We ran r2SCAN meta-GGA on the (001) surface of Cu7Ag (Pmmm) (ending in half a plane of Ag over Cu) and found that its work function is 4.29 eV.
When the (111) surface of Sc₂CuAu (Fm3̄m) (Cu-terminated, with Sc beneath) is calculated with r2SCAN meta-GGA, the work function is 3.48 eV.
We ran r2SCAN meta-GGA on the (101) surface of HfV₂Ga₄ (I4/mmm) (terminated by 2 Ga, with V beneath) and found that its work function is 4.61 eV.
We ran r2SCAN meta-GGA on the (100) surface of Mo₄CrSi₃ (I4/mcm) (Mo-terminated, with Si beneath) and found that its work function is 4.06 eV.
When the (201) surface of CaPtSi (P2₁3) (Pt-terminated, with Pt and Si beneath) is calculated with r2SCAN meta-GGA, the work function is 3.84 eV.
We ran r2SCAN meta-GGA on the (101) surface of D023 zirconium trialuminide (terminated by a half layer of Al, with Al and Zr beneath) and found that its work function is 4.16 eV. When ZrAl3 (phase not stated) is measured, the work function is 3.31 eV (1400 K, approximate).
We ran r2SCAN meta-GGA on the (001) surface of LaCrAsO (P4/nmm) (As-terminated, with 2 Cr beneath) and found that its work function is 5.14 eV.
We ran r2SCAN meta-GGA on the (010) surface of Fe5Pt (Cmmm) (ending in FePt over 2 Fe) and found that its work function is 4.44 eV.